{"compound": "zincblende GaP", "space_group": "F4̄3m, No. 216", "system": "W at the Ga position", "method": "r2SCAN", "distance from the W atom to its nearest neighbour, P (charge +1) [Å]": 2.37, "displacement of the W atom from the lattice site (charge +1) [Å]": 0.05, "distance from the W atom to its nearest neighbour, P (charge 0) [Å]": 2.35, "displacement of the W atom from the lattice site (charge 0) [Å]": 0.02, "distance from the W atom to its nearest neighbour, P (charge -1) [Å]": 2.32, "displacement of the W atom from the lattice site (charge -1) [Å]": 0.01}
{"compound": "zinc-blende BP", "space_group": "F-43m", "system": "W on B's site", "method": "r2SCAN", "distance from the W atom to its nearest neighbour, P (charge +1) [Å]": 2.23, "displacement of the W atom from the lattice site (charge +1) [Å]": 0.14, "distance from the W atom to its nearest neighbour, P (charge 0) [Å]": 2.20, "displacement of the W atom from the lattice site (charge 0) [Å]": 0.08, "distance from the W atom to its nearest neighbour, P (charge -1) [Å]": 2.19, "displacement of the W atom from the lattice site (charge -1) [Å]": 0.01}